Simulation summary

## amorphous HfO$_{2}$ with 6.7 OH/nm², HfCl4 adsorbed on a full inhibitor layer of phenylphosphonic acid (bound by PhPO3H2 + OH* → PC6H5O3* + H* + H2O; 3.3 per nm²), 1.19 nm² supercell
HSE06-D3(BJ)//r2SCAN+rVV10 results
remark: not checked against measurements; includes a rearrangement of the surface; it binds more strongly between the inhibitors; one patch of a glass that a learned potential made
molecular adsorption energy (negative if bound): -1.22 eV

## pristine TiN(100), reaction MoO2Cl2 → MoO2Cl* + Cl* at a full inhibitor layer of isopropanol (bound by iPrOH → C3H7O* + ½ H2; 5.0 per nm²), 1.78 nm² supercell
r2SCAN+rVV10 results
remark: not checked against measurements; the top may be a constrained point on the way into the layer
energy of the transition state with respect to the separated reactants: -0.28 eV
increase in TS energy caused by the inhibitor, relative to the uninhibited surface, each at its best site: 3.67 eV